DFT results

A neutral O interstitial in IrO2 (space group P42/mnm) (24-atom cell, Ir-rich) was studied in PET-OMAD-S (machine-learned potential), where its formation enthalpy equals 4.62 eV.
A slab model of the (10-10) surface of CaMg2 (~11 Å thick) was studied in PBEsol, where its electron work function equals 3.15 eV.
A (11-20)-oriented surface of O3-NaCoO2 (4.3 Å thin film) was studied in PBEsol, where its avg. NN distance rNN equals 1.954 angstrom, its distance between the top and bottom atomic planes of the slab equals 3.544 angstrom and its minimum nearest-neighbour distance equals 1.787 angstrom.
B_Si in Si2N2O (space group Cmc21) (1 in every 12 substituted) was studied in PBE (remark: doubtful: it includes the strain energy of another functional's geometry), where its substitution energy E_sub equals 3.00 eV.